baddeleyite-type hafnium dioxide, substitutional Zr on the Hf site neighboring substitutional W on the Hf site, q = 0, S = 1, approximate C1 symmetry by DD-PBE0 on HSE06 geometries → N↑ − N↓ summed over all Hf atoms 0.05 electrons, N↑ − N↓ summed over all O atoms 0.43 electrons, N↑ − N↓ summed over all W atoms 1.50 electrons, N↑ − N↓ summed over all Zr atoms 0.01 electrons